{"formula": "B5N4As", "sg": "I-4", "xc": "GGA-PBEsol", "volume per atom [Å^3/atom]": 7}
{"formula": "FeCrV4", "sg": "P4/mmm", "case": "ε_biax = +2% in the (001) plane", "xc": "PET-OMAD-S (machine-learned potential)", "volume per atom [Å^3/atom]": 12}
{"formula": "Zr3LuN4", "sg": "Pm-3m", "xc": "LAK", "volume per atom [Å^3/atom]": 13}
{"formula": "Y3CdN", "sg": "Pmmm", "xc": "DFT-LDA", "volume per atom [Å^3/atom]": 21}